Simulation summary

gas-phase dissociative ionization e⁻ + SiH(NMe2)3 → Si(NMe2)3⁺ + H + 2 e⁻
functional: B2GP-PLYP-D3(BJ)//ωB97X-D3(BJ)
remark: not checked against measurements
thermochemical onset at 0 K: 8.72 eV

gas-phase reaction AsBr3 + H2O → AsBr2(OH) + HBr
functional: CCSD(T)//PBE0-D3(BJ)
remark: not checked against measurements; the barrier from the reactants' complex may be much higher
ΔH^‡ at 298 K for one step, referenced to isolated reactants: 67.2 kJ mol⁻¹